We ran HSE06 on substitutional C on the Si site near the interface of nitrided SiO2 on 4H-SiC(11-20) (0.9 Å into the 4H-SiC from interface 1, at a site bonded to 1 C + 2 N + 1 O) (remark: one site in one model; this method missed its lab check) and found that its isotropic C-13 hyperfine coupling of the atom with the largest spin density, charge state -1 is 307.8 MHz.